First-principles data

Compound, Case, Method, Remark, Etch product desorption energy [eV]
α-AlF₃(011̄2) at the hexacoordinated surface site, "reaction AlBr* + 2 F* → Al vacancy + AlF2Br(g) at a top Al atom (originally bonded to 6 F), 1.92 nm² cell", RPBE//r²SCAN+rVV10, not checked against measurements, 3.03
"fluorinated monoclinic HfO2(-111), with 18.3 F per nm²", "reaction Hf(SCH3)3* + F* → Hf vacancy + HfF(SCH3)3(g) at a top Hf atom (originally bonded to 6 F; already out on the surface, 6.3 Å from its lattice site), in a rebuilt form of the surface, 1.31 nm² cell", r²SCAN+rVV10, "not checked against measurements; includes a rearrangement of the surface; the surface has many rebuilt forms, and lower ones may exist; the surface is metastable, as it has a lower form", 3.64
"fluorinated bixbyite In2O3(111), with 3.4 F per nm²", "reaction In(OiPr)* + 2 F* → In vacancy + InF2(OiPr)(g) at a top In atom (originally bonded to 3 O and 3 F), 1.78 nm² cell", HSE06-D3(BJ)//r²SCAN+rVV10, not checked against measurements, 6.59
clean (0001)-oriented α-Al₂O₃ slab, "reaction AlCl3(NMe3)* + 3 H* (on O) → Al vacancy holding 3 H + AlCl3(NMe3)(g) at a top Al atom (originally bonded to 3 O), 1.37 nm² cell", rev-vdW-DF2//r²SCAN+rVV10, not checked against measurements; a state may be metastable, 2.12